Q: What does DD-r²SCANH with spin-orbit coupling give for LiCu$_{3}$Te$_{2}$ (space group R-3m)?
A: The theoretical band gap is 1.23 eV.

Q: What does r2SCAN give for Sc$_{2}$Ir$_{5}$GaSi$_{2}$ (space group P4/mbm)?
A: The theoretical band gap is 0.00 eV.

Q: What does HSE06 give for InSnSbO$_{6}$ (space group P312)?
A: The theoretical band gap is 3.01 eV.

Q: What does HSE06 give for RbAuTe (space group Cmcm)?
A: The theoretical band gap is 1.73 eV.

Q: What does DD-r²SCANH with spin-orbit coupling give for LiSbO$_{3}$ (lithium antimonate) (space group C2/m)?
A: The theoretical band gap is 6.38 eV.

Q: What does r²SCAN+rVV10 give for Lu$_{4}$GeC$_{2}$Sb (space group P-6m2)?
A: The theoretical band gap is 0.00 eV.

Task: estimate the HSE06 result for Cs2AuF (space group R-3m).
Answer: theoretical band gap 2.90 eV

Task: estimate the r²SCAN+D4 result for Zr$_{2}$RhIrBi$_{2}$ (space group P-4m2).
Answer: theoretical band gap 1.07 eV

Q: What does HSE06 give for TaFeP (space group F-43m)?
A: The theoretical band gap is 1.57 eV.

Q: What does r2SCAN give for Ir$_{2}$BeSi (space group Fm-3m)?
A: The theoretical band gap is 0.00 eV.

Task: estimate the HSE06 result for RbPbIBr$_{2}$ (space group P4/mbm).
Answer: theoretical band gap 2.14 eV

Task: estimate the HSE06 result for Th2COF2 (space group P-4m2).
Answer: theoretical band gap 2.43 eV